Computed values

Crystal & Symmetry & Case & Functional & Remark & Result \\
\hline
Ba2MgF6 & I4/mmm & +1.5% biaxial strain in the (001) plane, other dimensions held & GGA-PBEsol & - & static dielectric constant ε_0 22.2 \\
ZrFeRhGa & F-43m & - & LDA & - & atomic volume 14.0 A^3/atom \\
Nb4C3N & Cmmm & - & HSE03+SOC & - & calculated band gap E_g 0.00 eV \\
Zr2TiVAs2 & Immm & - & LDA & doubtful: it includes the strain energy of another functional's geometry & energy relative to the composition-weighted average of ZrTiAs and ZrVAs in their I4/mmm forms -11.98 meV/atom \\